Calculated properties

* Ge(110) with a monolayer of H (one on each outermost Ge atom), etch step (*Ge)(*GeH)2Ge• + CH3Cl(g) → (*Ge)(*GeH)2GeCl + CH3(g) (the dangling bond taking Cl from CH3Cl), 1.36 nm² surface cell: r2SCAN+rVV10 (remark: this method missed its lab check on barriers; semilocal DFT tends to lower or remove radicals' barriers) E(TS) − E(adsorbed reactants) 0.39 eV, ΔE‡ measured from the separated reactants 0.18 eV, backward activation energy Ea,b (adsorbed products as reference) 0.47 eV, effective activation energy Ea,eff (largest rise from any state to any subsequent state, desorption included) 0.39 eV
* GaAs(110), with one OH on each top Ga and one H on each top As, reaction O-H* + Ti(NMe2)4 → O-Ti(NMe2)3* + HNMe2 (first ligand exchange), 1.35 nm² cell: r2SCAN+rVV10 (remark: this method missed its lab check on barriers) surface reaction barrier from the adsorbed reactant, E_act 0.24 eV, apparent barrier referenced to separated reactants -0.79 eV, energy barrier of the reverse surface reaction, from adsorbed products 0.75 eV
* CaMgSi₂O₆ glass, reaction Mg-O + NH3 → Mg-NH2 + H-O of one molecule with one Mg-O bond, at one 2.19 Å bond picked as typical, with the attacked Mg bonded to 6 O, and the leaving O to 1 Si, 2 Mg and 1 Ca at angles of 93°, 113° and 138° to the bond: rev-vdW-DF2 on r2SCAN+rVV10 geometries (remark: barely checked against measurements; a learned potential made the glass; other bonds change too; probably about 0.2 eV too low, to judge by coupled cluster on molecules; the search is unsure in glasses with a metal; includes the molecule's move from another atom, where it may react more easily) activation energy Ea from the lowest-energy pre-reaction state at the bond 1.82 eV
* β-Si₃N₄(0001) surface with 6.0 NH₂/nm² and 6.0 NH/nm², reaction N-Ti(NMe2)3* + N2H4 → N-Ti(NMe2)2(NHNH2)* + HNMe2 (co-reactant's ligand exchange; following N-H* + Ti(NMe2)4 → N-Ti(NMe2)3* + HNMe2; the grafted Ti is bonded to one NH of the surface), 1.50 nm² supercell: HSE06-D3(BJ)//r2SCAN+rVV10 (remark: r2SCAN+rVV10 missed its lab check on barriers) E(TS) − E(adsorbed reactants) 0.96 eV, E(TS) − E(separated reactants) 0.39 eV, reverse energy barrier from the product state before desorption 0.28 eV, overall ΔE‡ including the desorption step (greatest rise from any state to any that follows it) 0.96 eV
* slab of AlN(10-10) with one NH₂ adsorbed at each top-layer Al site and one H at each top-layer N site, etch step *Al + *NH2 + HF(g) + NH3(g) → *Al-F + NH3(g) + NH3(g) (HF turning NH2 into NH3, with NH3 as the proton's relay), 0.93 nm² surface cell: rev-vdW-DF2//r2SCAN+rVV10 (remark: not checked against measurements; a barrierless path may exist; a higher saddle may lie on the way; the saddle covers only a later part of the step) activation energy barrier with the start of the path taken as zero 0.42 eV, ΔE‡ measured from the separated reactants -0.97 eV
* otherwise clean (110)-oriented AlSb surface, reaction H* + H* → H2(g) (recombinative desorption) at two bonded surface atoms (Al-H and Sb-H), 1.61 nm² surface cell: HSE06-D3(BJ)//r2SCAN+rVV10 (remark: r2SCAN+rVV10 missed its lab check on barriers) reaction barrier 1.07 eV, energy barrier of the reverse surface reaction, from adsorbed products 1.05 eV
* amorphous La2O3, reaction La-O + H2O → La-OH + H-O of one molecule with one La-O bond, at the bond with the lowest transition state found: r2SCAN on r2SCAN+rVV10 geometries (remark: barely checked against measurements; a learned potential made the glass; probably about 0.2 eV too low, to judge by coupled cluster on molecules; the search is unsure in glasses with a metal; the molecule may have easier ways to react; the attacked bond doesn't fully break) activation energy Ea from the lowest-energy pre-reaction state at the bond 0.04 eV
* (101) face of α-cristobalite (SiO₂) bearing 4.9 single silanols (≡Si–OH) per square nanometre, reaction O-Zr(C5H5)(OH)2* + H2O → O-Zr(OH)3* + CpH (co-reactant's ligand exchange; following O-H* + ZrCp(NMe2)3 → O-Zr(C5H5)(NMe2)2* + HNMe2 and then O-Zr(C5H5)(NMe2)2* + H2O → O-Zr(C5H5)(NMe2)(OH)* + HNMe2 and then O-Zr(C5H5)(NMe2)(OH)* + H2O → O-Zr(C5H5)(OH)2* + HNMe2; the grafted Zr is bonded to one O of the surface), 1.63 nm² supercell: RPBE//r2SCAN+rVV10 (remark: r2SCAN+rVV10 missed its lab check on barriers; a higher saddle may lie on the way; a lower path may exist) E(TS) − E(adsorbed reactants) 0.79 eV, E(TS) − E(separated reactants) 0.75 eV, reverse energy barrier from the product state before desorption 0.64 eV, overall ΔE‡ including the desorption step (greatest rise from any state to any that follows it) 0.79 eV
* Si(100)-(2×1):Cl with one Cl on each dimer atom, etch step (*Si)SiCl3 + Br(g) → *Si• + SiBrCl3(g) (Br• breaking the last Si-Si back bond; once the site has reacted with 2 Cl2), 1.18 nm² surface cell: HSE06-D3(BJ)//r2SCAN+rVV10 with a CCSD(T) cluster correction (remark: this method missed its lab check on barriers; a lower path may exist; includes the strain of a crowded layer; semilocal DFT tends to lower or remove radicals' barriers) forward activation barrier starting from the adsorbed reactant 0.84 eV
* hydroxylated anatase TiO2(001), with 4.7 terminal OH per nm², reaction O-H* + TiI4 → O-TiI3* + HI (first ligand exchange), 1.28 nm² cell: rev-vdW-DF2//r2SCAN+rVV10 (remark: r2SCAN+rVV10 missed its lab check on barriers; a lower path may exist; the saddle may be that of another motion) energy barrier measured from an intermediate 0.98 eV, apparent barrier referenced to separated reactants -0.19 eV, Ea,rev (from an intermediate) 1.09 eV, Ea,overall incl. desorption (largest energy increase from any state to a later one) 1.18 eV
* hydroxylated alpha-Al₂O₃ (0001) surface with 15.3 bridging OH groups per square nanometre, reaction O-AlMe(OiPr)* + H2O2 → O-Al(OMe)(OiPr)* + H2O (oxidant's insertion; following O-H* + AlMe2(OiPr) → O-AlMe(OiPr)* + CH4; the grafted Al is bonded to one O and one OH of the surface), 1.37 nm² surface cell: HSE06-D3(BJ)//r2SCAN+rVV10 (remark: not checked against measurements) surface reaction barrier from the adsorbed reactant, E_act 1.02 eV, apparent barrier referenced to separated reactants 0.08 eV, energy barrier of the reverse surface reaction, from adsorbed products 4.71 eV, Ea,overall incl. desorption (largest energy increase from any state to a later one) 1.02 eV
* ZrF₄(-111) in the β phase, ligand transfer F* + Al(CH3)3 → CH3* + AlF(CH3)2, which hands CH3 to a top Zr atom (originally bonded to 6 F), 1.80 nm² surface cell: HSE06-D3(BJ)//r2SCAN+rVV10 (remark: r2SCAN+rVV10 missed its lab check on barriers; a higher saddle may lie on the way; a lower path may exist) forward activation barrier starting from the adsorbed reactant 0.34 eV, energy of the TS referenced to the separated reactants -0.50 eV, transition-state energy relative to the adsorbed products 0.60 eV
* otherwise clean Si0.5Ge0.5(001)-2×1, strained to the lattice of Si (−2.0%), reaction CH2* → CH* + H* (decomposition of an adsorbed fragment; the group's H moves to a surface Ge atom that is bonded to its site) bridging neighbouring atoms of two dimers in one row (Si and Si), 2.36 nm² cell: rev-vdW-DF2//r2SCAN+rVV10 (remark: r2SCAN+rVV10 missed its lab check on barriers; a state with two lone dangling bonds may have a lower, spin-polarized form; one random arrangement of the alloy; other bonds change too; the path was followed in a higher electronic state) reaction barrier 1.91 eV
* clean Au(111) surface, etch step CH3Cl(g) → CH3 (on 1 Au) + Cl (on 3 Au) (CH3Cl breaking its C-Cl bond), 1.16 nm² surface cell: r2SCAN+rVV10 (remark: not checked against measurements) forward activation barrier starting from the adsorbed reactant 1.58 eV, energy of the TS referenced to the separated reactants 1.16 eV, reverse barrier 1.59 eV, overall barrier (largest rise from any state to a later one) 1.58 eV
* hydroxylated monoclinic HfO₂(-111) with 2.3 terminal and 2.3 bridging OH/nm², reaction O-H* + ZrCl4 → O-ZrCl3* + HCl (first ligand exchange), 1.31 nm² surface cell: HSE06-D3(BJ)//r2SCAN+rVV10 (remark: r2SCAN+rVV10 missed its lab check on barriers; a lower path may exist; other bonds change too) surface reaction barrier from the adsorbed reactant, E_act 1.16 eV, Ea,overall incl. desorption (largest energy increase from any state to a later one) 1.25 eV
* amorphous InGaZnO4 with 6.9 OH per nm², reaction O-H* + Sn(tBu)(NMe2)3 → O-Sn(tBu)(NMe2)2* + HNMe2 (first ligand exchange), 1.16 nm² cell: r2SCAN+rVV10 (remark: this method missed its lab check on barriers; a barrierless path may exist; one patch of a glass that a learned potential made) E(TS) − E(adsorbed reactants) 0.42 eV, E(TS) − E(separated reactants) -1.56 eV, reverse energy barrier from the product state before desorption 0.84 eV, overall ΔE‡ including the desorption step (greatest rise from any state to any that follows it) 0.58 eV
* glassy AlF₃, ligand transfer F* + TiCl4 → Cl* + TiFCl3, which hands Cl to a top Al atom (originally bonded to 5 F), 1.39 nm² surface cell: RPBE//r2SCAN+rVV10 (remark: r2SCAN+rVV10 missed its lab check on barriers; a lower path may exist; one site of one small amorphous model; the barrier may be largely the molecule's release from another site) forward activation barrier starting from the adsorbed reactant 0.53 eV, energy of the TS referenced to the separated reactants 0.62 eV, transition-state energy relative to the adsorbed products 0.14 eV, Ea,overall (largest rise from any state to a later one, incl. desorption) 0.62 eV
* clean InAs(110) slab, etch step CF3I(g) → CF3 (on 1 In) + I (on 1 As) (CF3I breaking its C-I bond), 1.57 nm² surface cell: RPBE//r2SCAN+rVV10 (remark: not checked against measurements) forward activation barrier starting from the adsorbed reactant 0.98 eV, energy of the TS referenced to the separated reactants 1.00 eV, reverse barrier 0.89 eV
* clean Si(001)-(2×1) surface, εxx = εyy = −1.5%, reaction Bi (adatom) + Si (top layer) → Bi (top layer) + Si (adatom) (an adatom's exchange into the top layer), 2.29 nm² surface cell: HSE06-D3(BJ)//r2SCAN+rVV10 (remark: not checked against measurements; a structure isn't fully relaxed; its electronic state is in doubt; may be too high, as neighbouring dimers tilt alike at a saddle) reaction barrier 1.29 eV, reverse barrier 1.48 eV
* clean NiO(100) slab, etch step NF3(g) → F (on 1 Ni) + NF2 (on 1 Ni) (NF3 breaking its N-F bond), 1.38 nm² surface cell: rev-vdW-DF2//r2SCAN+rVV10 (remark: not checked against measurements; a spin crossing wasn't calculated; no Hubbard U) forward activation barrier starting from the adsorbed reactant 0.04 eV, energy of the TS referenced to the separated reactants -0.37 eV, reverse barrier 1.44 eV, overall barrier (largest rise from any state to a later one) 0.04 eV
* wurtzite-phase ZnO (10-10) surface without adsorbates, etch step *OH + *OH → *O + H2O(g) (H2O forming from OH and a neighbouring OH; once the site has reacted with 2 HF), 1.34 nm² surface cell: r2SCAN+rVV10 (remark: not checked against measurements; the initial surface may have a lower form) activation barrier 1.78 eV, backward activation energy Ea,b (adsorbed products as reference) 1.20 eV
* otherwise H-covered Ge(001)-2×1, reaction SiHCl3(g) → SiHCl2* + Cl* (dissociative adsorption; SiHCl2 goes to the Ge atom and Cl to the Ga atom) at the two atoms of one dimer (bare Ge and bare Ga), 2.56 nm² cell: HSE06-D3(BJ)//r2SCAN+rVV10 (remark: r2SCAN+rVV10 missed its lab check on barriers) surface reaction barrier from the adsorbed reactant, E_act 0.68 eV, apparent barrier referenced to separated reactants -0.01 eV, overall energy barrier (largest rise from any state to a later one) 0.68 eV
* otherwise clean (11-20)-oriented InN surface, reaction NH3(g) + C2H5* → NH2* + C2H6(g) (exchange with a surface group; the molecule's H atom bonds to the surface group's C atom, and the rest of the molecule stays on the surface) at a surface In atom, neighbouring N capped by H, 1.40 nm² simulation cell: rev-vdW-DF2//r2SCAN+rVV10 (remark: not checked against measurements; the barrier may be largely the molecule's release from another site) surface reaction barrier from the adsorbed reactant, E_act 1.71 eV, apparent barrier referenced to separated reactants 0.21 eV, energy barrier of the reverse surface reaction, from adsorbed products 0.42 eV
* zinc-blende ZnS(110) with 1 ML H₂S relative to surface Zn, 1/3 ML of it dissociated into SH and H, reaction S-H* + Si2Cl6 → S-Si(SiCl3)Cl2* + HCl (first ligand exchange; SiCl3 = trichlorosilyl), 1.22 nm² surface cell: HSE06-D3(BJ)//r2SCAN+rVV10 (remark: r2SCAN+rVV10 missed its lab check on barriers; the reference surface relaxed to a lower form) surface reaction barrier from the adsorbed reactant, E_act 0.60 eV, apparent barrier referenced to separated reactants -0.03 eV, energy barrier of the reverse surface reaction, from adsorbed products 0.62 eV, Ea,overall incl. desorption (largest energy increase from any state to a later one) 0.60 eV